two layers of pseudomorphic Nb on Ta(110) | r2SCAN+rVV10 (remark: the added element's arrangement is assumed) | Nb d-band center relative to E_F, topmost layer: 0.97 eV
2 ML of pseudomorphic Nb on Mo(110) | r2SCAN+rVV10 (remark: the added element's arrangement is assumed) | Nb d-band center relative to E_F, topmost layer: 0.97 eV
Nb(100) surface | r2SCAN+rVV10 | Nb d-band center relative to E_F, topmost layer: 0.66 eV